Computed values

Compound; Symmetry; Case; Functional; Remark; Result; experimental value
rhombohedral BiNaSSe; R3m, #160; -; PBE+D3(BJ); doubtful: it includes the strain energy of another functional's geometry; formation energy from the elements -0.82 eV per atom; -
sillimanite (Al2SiO5); -; neutral aluminum vacancy defect (Vac_{Al}) (4-fold site), 32-atom supercell; r²SCAN; -; net spin magnetic moment per cell 3 μ_B; -
In2GaAl2Sb5; Cm; -; PBEsol; doubtful: it includes the strain energy of another functional's geometry; formation energy from the elements -0.09 eV per atom; -
tetragonal CoTiZrSi2 (100) surface; I-4m2, #119; 5.7 Å thick; PBE; -; "average DOS within approximately ±0.2 eV of the Fermi level 0.846 states/eV per atom; spin polarization around the Fermi energy -3.74 %; largest on-site spin moment 0.549 μ_B"; -
chalcopyrite SnCdAs2 (110) surface; -; 6.5 Å thick; HSE06+D3(BJ); -; calculated E_g 0.88 eV; bulk SnCdAs2 (chalcopyrite, I-42d): band gap = 0.26 eV (298 K)
tetragonal SnRuSr2O6; I4/m, #87; gallium-on-ruthenium substitution (Ga_{Ru}), 1 out of 4; PBEsol; -; substitutional energy -3.08 eV; -
hexagonal ordered Mg1.5Zn0.5In; P-62m, #189; neutral boron interstitial (B_{i}), 36-atom supercell, elemental reference states; PBE; doubtful; E_form 1.65 eV; -
TiTa; Cmmm; (010) surface, 13.9 Å film; EAM (force field); -; E_surf 1.65 J/m²; -
tetragonal CrTiN2 (110) surface; P4/mmm, #123; 4.2 Å thick; r²SCAN; -; workfunction 3.29 eV; -
Sc6Al3GaN10; Amm2; -; PBE; -; effective mass of electrons 0.23 mₑ; -
trigonal In2NP (11-20) surface; P3m1, #156; 7.6 Å thick; PBEsol; -; "mean NN distance 2.205 Å; z_max − z_min of the slab's atomic positions 6.897 Å; shortest nearest-neighbor distance 2.063 Å"; -
ordered PtTe0.25S0.75Se; -; ultrathin sheet; HSE06; -; calculated E_g 2.00 eV; -
trigonal ordered SrAl0.75Ga0.25SiH; P3m1, #156; -; r²SCAN; -; average volume per atom 19.0 Å^3/atom; -
VMoGe4; P21/m; -; PBE; -; average DOS within approximately ±0.4 eV of the Fermi level 0.429 states/eV per atom; -
rock-salt SnAs (001) surface; Fm-3m, #225; 14.3 Å thick; PBE; -; workfunction 4.20 eV; -
tetragonal AlPS4; I-4, #82; neutral antisite aluminum on the phosphorus sublattice (Al_{P}), 30-atom supercell, elemental reference states; PET-OMat-S (machine-learned potential); -; E_form 0.56 eV; -
hexagonal In (10-10) surface; P63/mmc, #194; 11.4 Å thick; PW91; -; average DOS within approximately ±0.2 eV of the Fermi level 0.503 states/eV per atom; -
rhombohedral Sn2Li5; R-3m, #166; neutral tin vacancy defect (Vac_{Sn}), supercell size: 28 atoms, chemical potential limit: Sn-rich; PBE+D3(BJ); doubtful: it includes the strain energy of another functional's geometry; E_form 2.12 eV; -
orthorhombic Al2GaF9; Cmmm, #65; chlorine-on-fluorine substitution (Cl_{F}) (site 4 of 4), 1 out of 18; rSCAN; -; "calculated largest energy gap near the Fermi level 5.312 eV; calculated ε(lowest unoccupied) − ε(highest occupied) 5.312 eV"; -
tetragonal Al8NiCuMo2; P4/mmm, #123; neutral antisite copper on the molybdenum sublattice (Cu_{Mo}) (next to 8 Al and 2 Cu), 24-atom supercell; PBEsol; -; "average outward relaxation of the first-neighbor shell around the defect -0.012 Å; largest displacement of a host atom 0.080 Å"; -
SnCdCl6; -; neutral antisite chlorine on the tin sublattice (Cl_{Sn}) in a sheet, 32-atom supercell; PBE; -; "net spin magnetic moment per cell 1 μ_B; largest on-site spin moment 0.161 μ_B"; -
tetragonal ordered Ge0.5Si0.5O2 (001) surface; P-421m, #113; 5.6 Å thick; PBEsol; -; "mean NN distance 1.702 Å; z_max − z_min of the slab's atomic positions 5.775 Å; shortest nearest-neighbor distance 1.680 Å"; -
tetragonal MnCoLuSi2; I-4m2, #119; -; PBE; -; "average DOS within approximately ±0.2 eV of the Fermi level 0.962 states/eV per atom; spin polarization around the Fermi energy -57.50 %; G_Hill 59.85 GPa; isotropic Young's modulus in the Voigt–Reuss–Hill (VRH) scheme 157.0 GPa; elastic stiffness constant C11 200.6 GPa; elastic stiffness constant C12 108.2 GPa"; -
cubic ordered Ge0.25Si0.75C; P-43m, #215; -; PET-MAD-S 1.6 (machine-learned potential); -; average volume per atom 10.7 Å^3/atom; -